Calculated properties

amorphous Ga-Zn oxide (Ga:Zn = 2:1), Ga atom (neighbours O at 1.89, 1.95, 1.95 and 2.03 Å; H at 1.62 Å; nearest metal Ga at 2.76 Å; 1.62 Å from the defect) at an O vacancy holding two H (charge 0; as two H on metals; the missing O was bonded to 2 Ga and 2 Zn; nearest metals Ga at 2.2 Å, Ga at 2.4 Å, Zn at 2.5 Å, Zn at 2.6 Å and Ga at 3.6 Å) by r²SCAN (remark: such values missed their lab check; a learned potential made the glass; the sign means little, as η is near 1) → nuclear quadrupole coupling constant C_Q of ⁷¹Ga -21.4 MHz, EFG asymmetry parameter η 0.95
amorphous In-Ga-Zn-O (In:Ga:Zn = 3:2:1), Ga atom (bonded to 4 O at 1.85 to 1.88 Å), quenched sample no. 6, free of defects by HSE06 on r2SCAN geometries (remark: such values missed their lab check; a learned potential made the glass) → nuclear quadrupole coupling constant C_Q of ⁷¹Ga 11.4 MHz
amorphous In-Ga-Zn-O (In:Ga:Zn = 1:4:1), Ga atom (bonded to 4 O; 3.38 Å from the defect) at an O vacancy holding one H (charge +1; as H on metal; the missing O was bonded to 1 In and 2 Ga; nearest metals Ga at 2.1 Å, In at 2.5 Å, Ga at 2.6 Å, Ga at 3.2 Å and Ga at 3.4 Å) by LAK on r2SCAN geometries (remark: such values missed their lab check; a learned potential made the glass) → nuclear quadrupole coupling constant C_Q of ⁷¹Ga 13.8 MHz
amorphous InGaO_x (In/Ga = 1/1), Ga atom (bonded to 4 O; 3.98 Å from the defect) (the lower in coupling of 2 such) at an O vacancy (charge 0; the missing O was bonded to 1 In and 2 Ga; nearest metals Ga at 1.5 Å, Ga at 1.7 Å, In at 2.3 Å, In at 3.5 Å and In at 3.6 Å) by r²SCAN (remark: such values missed their lab check; a learned potential made the glass) → nuclear quadrupole coupling constant C_Q of ⁷¹Ga -24.9 MHz, EFG asymmetry parameter η 0.49
amorphous InGaO_x (In/Ga = 1/2), Ga atom (bonded to 4 O at 1.79 to 1.91 Å), quenched sample no. 8, free of defects by r²SCAN (remark: such values missed their lab check; a learned potential made the glass; the sign means little, as η is near 1) → nuclear quadrupole coupling constant C_Q of ⁷¹Ga 11.8 MHz, EFG asymmetry parameter η 0.92
amorphous Ga2O3, Ga atom (with a share of the trapped electrons; neighbours O at 1.88, 1.89 and 1.93 Å; nearest metal Ga at 2.45 Å; 5.11 Å from the defect) at interstitial H (charge -1; as a hydroxyl; nearest metals Ga at 2.3 Å, Ga at 2.5 Å, Ga at 2.7 Å, Ga at 2.8 Å and Ga at 3.0 Å) by HSE06 on r2SCAN geometries (remark: such values missed their lab check; a learned potential made the glass; metals trap two of the electrons; includes a lasting rearrangement of the glass) → nuclear quadrupole coupling constant C_Q of ⁷¹Ga -28.4 MHz, EFG asymmetry parameter η 0.44
amorphous GaZnO_x (Ga/Zn = 1/2), Ga atom (with a share of the trapped electrons; neighbours O at 1.90, 1.90, 2.08 and 2.12 Å; nearest metal Zn at 2.85 Å; 1.8 Å from the defect) at an O vacancy (charge 0; the missing O was bonded to 1 Ga and 3 Zn; nearest metals Zn at 1.6 Å, Zn at 1.7 Å, Ga at 1.8 Å, Zn at 2.3 Å and Zn at 3.5 Å) by LAK on r2SCAN geometries (remark: such values missed their lab check; a learned potential made the glass; the sign means little, as η is near 1) → nuclear quadrupole coupling constant C_Q of ⁷¹Ga 8.3 MHz, EFG asymmetry parameter η 0.76
amorphous In-Ga oxide (In:Ga = 1:5), Ga atom (bonded to 5 O; to 6 O without the defect; 2.36 Å from the defect) at an O vacancy with two H 4.2 and 7.2 Å away (charge +2; as one H on metal and a hydroxyl; the missing O was bonded to 3 Ga; the metals nearest to the vacant site are Ga at 1.9 Å, Ga at 2.2 Å, Ga at 2.3 Å, Ga at 3.0 Å and Ga at 3.0 Å) by HSE06 on r2SCAN geometries (remark: such values missed their lab check; a learned potential made the glass) → nuclear quadrupole coupling constant C_Q of ⁷¹Ga -17.1 MHz
amorphous In-Ga oxide (In:Ga = 2:1), Ga atom (bonded to 5 O; 3.23 Å from the defect) at interstitial H (charge -1; as a hydroxyl; nearest metals In at 2.4 Å, Ga at 2.4 Å, In at 2.6 Å, In at 2.6 Å and In at 3.1 Å) by HSE06 on r2SCAN geometries (remark: such values missed their lab check; a learned potential made the glass; metals trap two of the electrons, and in HSE06 such forms are almost never as stable as charge +1; includes a lasting rearrangement of the glass) → nuclear quadrupole coupling constant C_Q of ⁷¹Ga 7.0 MHz
amorphous In-Ga-Zn oxide (In:Ga:Zn = 2:1:2), Ga atom (bonded to 4 O; 3.36 Å from the defect) at an O vacancy (charge 0; the missing O was bonded to 2 Ga and 1 Zn; nearest metals Ga at 1.3 Å, Zn at 1.9 Å, Ga at 2.7 Å, Zn at 2.8 Å and In at 3.4 Å) by r²SCAN (remark: such values missed their lab check; a learned potential made the glass; includes a lasting rearrangement of the glass) → nuclear quadrupole coupling constant C_Q of ⁷¹Ga -18.6 MHz, EFG asymmetry parameter η 0.27
amorphous GaZnO_x (Ga/Zn = 5/1), Ga atom (bonded to 5 O at 1.86 to 2.02 Å), quenched sample no. 7, free of defects by r²SCAN (remark: such values missed their lab check; a learned potential made the glass) → nuclear quadrupole coupling constant C_Q of ⁷¹Ga 9.3 MHz, EFG asymmetry parameter η 0.78
amorphous In-Ga-Zn-O (In:Ga:Zn = 1:2:1), Ga atom (bonded to 4 O at 1.82 to 1.90 Å) (the higher in coupling of 2 such), quenched sample no. 6, free of defects by r²SCAN (remark: such values missed their lab check; a learned potential made the glass) → nuclear quadrupole coupling constant C_Q of ⁷¹Ga 16.3 MHz, EFG asymmetry parameter η 0.89
melt-quenched amorphous InGaZnO4 (quench rate 3 K/ps), Ga atom (bonded to 4 O at 1.81 to 1.93 Å), quenched sample no. 6, free of defects by HSE06 on r2SCAN geometries (remark: such values missed their lab check; a learned potential made the glass) → nuclear quadrupole coupling constant C_Q of ⁷¹Ga -23.4 MHz
amorphous In-Ga-Zn-O (In:Ga:Zn = 2:3:1), Ga atom (bonded to 5 O; 2.99 Å from the defect) at interstitial H (charge -1; as a hydroxyl; nearest metals Ga at 2.4 Å, Zn at 2.6 Å, In at 2.8 Å, Ga at 3.0 Å and Ga at 3.1 Å) by HSE06 on r2SCAN geometries (remark: such values missed their lab check; a learned potential made the glass; metals trap two of the electrons, and in HSE06 such forms are almost never as stable as charge +1; includes a lasting rearrangement of the glass) → nuclear quadrupole coupling constant C_Q of ⁷¹Ga 14.4 MHz
amorphous GaZnO_x (Ga/Zn = 1/1), Ga atom (bonded to 4 O; 2.66 Å from the defect) at interstitial H (charge +1; as a hydroxyl; nearest metals Ga at 2.3 Å, Zn at 2.4 Å, Zn at 2.5 Å, Ga at 2.7 Å and Ga at 2.8 Å) by HSE06 on r2SCAN geometries (remark: such values missed their lab check; a learned potential made the glass) → nuclear quadrupole coupling constant C_Q of ⁷¹Ga -13.8 MHz
amorphous In-Ga-Zn-O (In:Ga:Zn = 1:1:2), Ga atom (bonded to 4 O; 2.93 Å from the defect) at an O vacancy holding one H (charge +1; as H on metal; the missing O was bonded to 2 Ga and 1 Zn; nearest metals Ga at 1.8 Å, Zn at 2.2 Å, Ga at 2.9 Å, Zn at 3.1 Å and Zn at 3.2 Å) by HSE06 on r2SCAN geometries (remark: such values missed their lab check; a learned potential made the glass; includes a lasting rearrangement of the glass) → nuclear quadrupole coupling constant C_Q of ⁷¹Ga 23.4 MHz